{"compound": "HfSiO4 in non-crystalline form", "system": "reaction Si-O + NH3 → Si-NH2 + H-O of one molecule with one Si-O bond, mean over 3 typical bonds", "method": "rev-vdW-DF2 on r²SCAN+rVV10 geometries", "remark": "barely checked against measurements; a learned potential made the glass; probably about 0.2 eV too low, to judge by coupled cluster on molecules; the search is unsure in glasses with a metal; at some sites the attacked bond doesn't fully break; the search may have missed a lower form; at some sites a higher saddle may lie on the way", "transition state energy ETS (referenced to the free gas and pristine glass) [eV]": 1.58}
{"compound": "silicon-rich a-SiN:H ([H] = 13 at.%, cell composition Si52N56H16)", "system": "reaction Si-Si + NH3 → Si-NH2 + H-Si of one molecule with one Si-Si bond, lowest found in a search over such bonds", "method": "rev-vdW-DF2 on r²SCAN+rVV10 geometries", "remark": "barely checked against measurements; the glass is a bond-switching model; probably about 0.2 eV too low, to judge by coupled cluster on molecules; a higher saddle may lie on the way", "transition state energy ETS (referenced to the free gas and pristine glass) [eV]": 0.66}
{"compound": "Zn2SiO4 in non-crystalline form", "system": "reaction Zn-O + H2 → Zn-H + H-O of one molecule with one Zn-O bond, at one 1.94 Å bond picked as typical, with the attacked Zn bonded to 4 O, and the leaving O to 1 Si and 2 Zn at angles of 101° and 134° to the bond", "method": "r²SCAN on r²SCAN+rVV10 geometries", "remark": "barely checked against measurements; a learned potential made the glass; other bonds change too; probably about 0.2 eV too low, to judge by coupled cluster on molecules; the search is unsure in glasses with a metal; reducing the cations instead may be far more favourable", "transition state energy ETS (referenced to the free gas and pristine glass) [eV]": 1.86, "ΔE‡ relative to the molecule's lowest minimum beside the bond [eV]": 1.34}
{"compound": "hydrogenated amorphous silicon carbonitride (SiCN:H) with 21% H (modelled as Si46N32C26H28)", "system": "reaction Si-H + HBr → Si-Br + H2 of one molecule with one Si-H bond, at one 1.49 Å bond picked for a low product, with the attacked Si bonded to 1 H, 2 N and 1 C, and the leaving H to 1 Si", "method": "r²SCAN+rVV10", "remark": "barely checked against measurements; the glass is a bond-switching model; this glass's gap and easiest reactions may be those of defects; probably about 0.2 eV too low, to judge by coupled cluster on molecules", "transition state energy ETS (referenced to the free gas and pristine glass) [eV]": 1.06, "ΔE‡ relative to the molecule's lowest minimum beside the bond [eV]": 1.16}